First-principles data

* Sm6WO12 (R-3): r²SCAN ρ_calc 7.70 g/cm³
* HfWSi (Pnma): r²SCAN ρ_calc 13.15 g/cm³, formation energy with respect to competing phases -34 meV atom⁻¹, E_coh 6.99 eV/atom, density of states at the Fermi energy 0.36 per eV per atom
* NiP (Pbca): r²SCAN ρ_calc 5.96 g/cm³, formation energy with respect to competing phases 16 meV atom⁻¹, E_coh 4.48 eV/atom, density of states at the Fermi energy 0.29 per eV per atom
* AuSi7(P2O7)8 (P-1): HSE ρ_calc 3.13 g/cm³, formation energy with respect to competing phases 28 meV atom⁻¹
* CuIn3Se5 (Pm): r²SCAN+rVV10 ρ_calc 5.68 g/cm³, formation energy with respect to competing phases 0 meV atom⁻¹, E_coh 3.46 eV/atom
* ordered SrHf0.5Ti0.5O3 (P2_1/c): r²SCAN ρ_calc 6.46 g/cm³, formation energy with respect to competing phases 12 meV atom⁻¹, E_coh 6.71 eV/atom
* MgCoN (P4_2/mmc): r²SCAN ρ_calc 4.43 g/cm³, formation energy with respect to competing phases 188 meV atom⁻¹, E_coh 4.07 eV/atom, density of states at the Fermi energy 0.23 per eV per atom
* Cs4Bi2O5 (P-1): r²SCAN+rVV10 ρ_calc 6.05 g/cm³, formation energy with respect to competing phases 37 meV atom⁻¹, E_coh 3.54 eV/atom
* La4FeGa3O12 (P-1): r²SCAN ρ_calc 7.05 g/cm³, formation energy with respect to competing phases 8 meV atom⁻¹, E_coh 6.06 eV/atom
* ScSb4Te2 (R-3m): r²SCAN+D4 ρ_calc 6.09 g/cm³, formation energy with respect to competing phases 28 meV atom⁻¹, density of states at the Fermi energy 0.34 per eV per atom
* Pb2MnO4 (P42/mbc): r²SCAN ρ_calc 8.21 g/cm³, formation energy with respect to competing phases 36 meV atom⁻¹, E_coh 4.47 eV/atom
* NbPo2 (C2/m): r²SCAN+rVV10 ρ_calc 9.75 g/cm³, formation energy with respect to competing phases -44 meV atom⁻¹, E_coh 4.14 eV/atom, density of states at the Fermi energy 0.42 per eV per atom
* Ti24Ta2O53 (C2): r²SCAN+U ρ_calc 4.33 g/cm³, formation energy with respect to competing phases 34 meV atom⁻¹
* SrCa3Zr4O12 (R3): r²SCAN ρ_calc 4.72 g/cm³, formation energy with respect to competing phases 18 meV atom⁻¹, E_coh 6.82 eV/atom
* Sc3Ni13B2 (P6/mmm): r²SCAN ρ_calc 7.19 g/cm³, formation energy with respect to competing phases 27 meV atom⁻¹, E_coh 5.10 eV/atom, density of states at the Fermi energy 0.50 per eV per atom
* Cu3MgO4 (P42/m): r²SCAN+U ρ_calc 5.74 g/cm³, formation energy with respect to competing phases 95 meV atom⁻¹